Simulation summary

## HfO₂ on SiO₂/Si(001), mean line of the regular Hf atoms inside the amorphous HfO2 in a stack
PBEsol on HSE06 geometries results
remark: one small model of the interface; the frozen core made Hf's shifts 21% too large in test molecules
site-to-site standard deviation of the initial-state Hf 4f binding energy shift: 0.19 eV